r2SCAN run on La2Au3Al in Pmm2 finished: real part of the dielectric constant at a wavelength of 633 nm = -6.6, optical dielectric constant (imaginary part, 633 nm) = 12
r2SCAN run on Ti₄Co₃Ni in R-3m, No. 166 finished: magnetization M = 0.15 μ_B/atom